First-principles data

Ca7Si3N2 in P2/m | r2SCAN | distance between the nearest calcium and nitrogen atoms 2.25 Å | minimum Si–Si interatomic distance 2.44 Å | distance between the nearest calcium and silicon atoms 3.11 Å
In₅P₃Te₃ in Pmm2, No. 25 | r2SCAN+rVV10 | distance between the nearest indium and phosphorus atoms 2.55 Å | distance between the nearest indium and tellurium atoms 2.74 Å
La₅Ni₆ in Cmmm, No. 65 | r2SCAN | minimum Ni–Ni interatomic distance 2.35 Å | distance between the nearest lanthanum and nickel atoms 2.83 Å
KBiTe₂ in R3̄m, No. 166 | r2SCAN+rVV10 | distance between the nearest bismuth and tellurium atoms 3.15 Å | distance between the nearest potassium and tellurium atoms 3.50 Å
Li₂CaNpCl₈ in P1̄, No. 2 | r2SCAN+rVV10 | distance between the nearest lithium and chlorine atoms 2.32 Å | distance between the nearest neptunium and chlorine atoms 2.57 Å | distance between the nearest calcium and chlorine atoms 2.67 Å
Ti2Zn3Al3 in Pmmm | r2SCAN | distance between the nearest titanium and aluminum atoms 2.74 Å | minimum Zn–Zn interatomic distance 2.74 Å | distance between the nearest zinc and aluminum atoms 2.75 Å
Na₂SrUF₈ in I4̄m2, No. 119 | r2SCAN+U | distance between the nearest uranium and fluorine atoms 2.30 Å | distance between the nearest sodium and fluorine atoms 2.45 Å | distance between the nearest strontium and fluorine atoms 2.47 Å
PuNiGa in P6̄2m, No. 189 | r2SCAN | distance between the nearest nickel and gallium atoms 2.53 Å | distance between the nearest plutonium and nickel atoms 2.82 Å
KCd(CO₃)₂ in C2/c, No. 15 | r2SCAN | distance between the nearest carbon and oxygen atoms 1.27 Å | distance between the nearest cadmium and oxygen atoms 2.25 Å | distance between the nearest potassium and oxygen atoms 2.67 Å
AgNiRhF₆ in P4₂nm, No. 102 | r2SCAN+U | distance between the nearest rhodium and fluorine atoms 2.00 Å | distance between the nearest nickel and fluorine atoms 2.02 Å | distance between the nearest silver and fluorine atoms 2.28 Å
Mo₃CrB₄ in Amm2, No. 38 | r2SCAN | minimum B–B interatomic distance 1.78 Å | distance between the nearest chromium and boron atoms 2.24 Å | distance between the nearest molybdenum and boron atoms 2.29 Å
NaCu₂SnF₈ in Cmmm, No. 65 | r2SCAN | distance between the nearest tin and fluorine atoms 1.96 Å | distance between the nearest copper and fluorine atoms 1.98 Å | distance between the nearest sodium and fluorine atoms 2.13 Å
LaNi2Pd3 in P6/mmm | r2SCAN | distance between the nearest nickel and palladium atoms 2.56 Å | distance between the nearest lanthanum and nickel atoms 3.08 Å
FePd12Cu6 in R-3 | r2SCAN | distance between the nearest palladium and copper atoms 2.65 Å | minimum Pd–Pd interatomic distance 2.66 Å | distance between the nearest iron and palladium atoms 2.71 Å
LiSnSbCl₆ in P312, No. 149 | r2SCAN+rVV10 | distance between the nearest lithium and chlorine atoms 2.56 Å | distance between the nearest antimony and chlorine atoms 2.66 Å | distance between the nearest tin and chlorine atoms 2.84 Å
CaRhSb2 in R3m | r2SCAN+rVV10 | distance between the nearest rhodium and antimony atoms 2.65 Å | distance between the nearest calcium and antimony atoms 3.12 Å
EuYPb₆ in P4/mmm, No. 123 | r2SCAN | minimum Pb–Pb interatomic distance 3.44 Å | distance between the nearest yttrium and lead atoms 3.44 Å | distance between the nearest europium and lead atoms 3.45 Å
CuCr₄S₈ in F4̄3m, No. 216 | r2SCAN | distance between the nearest copper and sulfur atoms 2.24 Å | distance between the nearest chromium and sulfur atoms 2.33 Å
RbPSe₆ in Pca2₁, No. 29 | r2SCAN+rVV10 | distance between the nearest phosphorus and selenium atoms 2.16 Å | minimum Se–Se interatomic distance 2.36 Å | distance between the nearest rubidium and selenium atoms 3.42 Å
ZrTiBi4 in I422 | r2SCAN+rVV10 | distance between the nearest zirconium and titanium atoms 3.03 Å | distance between the nearest titanium and bismuth atoms 3.07 Å
RbNpGeO₅ in C2/c, No. 15 | r2SCAN | distance between the nearest germanium and oxygen atoms 1.77 Å | distance between the nearest neptunium and oxygen atoms 2.07 Å | distance between the nearest rubidium and oxygen atoms 2.71 Å
C₁₀H₁₂CdCl₂CuN₄O₇ in P1̄, No. 2 | r2SCAN+rVV10 | distance between the nearest oxygen and hydrogen atoms 0.97 Å | distance between the nearest carbon and hydrogen atoms 1.08 Å | distance between the nearest carbon and oxygen atoms 1.24 Å | distance between the nearest carbon and nitrogen atoms 1.32 Å | distance between the nearest copper and oxygen atoms 1.95 Å | distance between the nearest hydrogen and chlorine atoms 2.17 Å
Sc3PdGa3Ge2 in P-62m | r2SCAN | distance between the nearest gallium and germanium atoms 2.59 Å | distance between the nearest palladium and gallium atoms 2.59 Å | distance between the nearest scandium and palladium atoms 2.79 Å
Ba₂GaGe in Amm2, No. 38 | r2SCAN | distance between the nearest gallium and germanium atoms 2.67 Å | distance between the nearest barium and germanium atoms 3.46 Å | distance between the nearest barium and gallium atoms 3.47 Å
Y₃Pt₁₂Zn in P4/mmm, No. 123 | r2SCAN | minimum Pt–Pt interatomic distance 2.73 Å | distance between the nearest platinum and zinc atoms 2.73 Å | distance between the nearest yttrium and platinum atoms 2.87 Å
CaCuCmO3Cl in P4/nmm | r2SCAN+U | distance between the nearest copper and oxygen atoms 1.95 Å | Cm–O nearest-neighbor distance 2.31 Å | distance between the nearest calcium and oxygen atoms 2.46 Å | distance between the nearest copper and chlorine atoms 2.70 Å
Rb₂ScPu₃O₁₂ in C2, No. 5 | r2SCAN | distance between the nearest plutonium and oxygen atoms 1.88 Å | distance between the nearest scandium and oxygen atoms 2.06 Å | distance between the nearest rubidium and oxygen atoms 2.99 Å
Nb₃Ru₄In in R3̄m, No. 166 | r2SCAN | distance between the nearest niobium and ruthenium atoms 2.66 Å | distance between the nearest ruthenium and indium atoms 2.78 Å
Y₃RhPt₈ in R3m, No. 160 | r2SCAN | minimum Pt–Pt interatomic distance 2.65 Å | distance between the nearest rhodium and platinum atoms 2.86 Å | distance between the nearest yttrium and platinum atoms 2.95 Å
C₁₂H₁₆Br₂O₂ in P1̄, No. 2 | r2SCAN+rVV10 | distance between the nearest carbon and hydrogen atoms 1.09 Å | distance between the nearest carbon and oxygen atoms 1.21 Å | minimum C–C interatomic distance 1.50 Å | distance between the nearest carbon and bromine atoms 1.98 Å
Fr₂RbNiF₆ in I4/mmm, No. 139 | r2SCAN+U | distance between the nearest nickel and fluorine atoms 1.83 Å | distance between the nearest rubidium and fluorine atoms 2.70 Å | distance between the nearest francium and fluorine atoms 3.22 Å
Zr2BS in P63/mmc | r2SCAN | distance between the nearest zirconium and boron atoms 2.41 Å | distance between the nearest zirconium and sulfur atoms 2.71 Å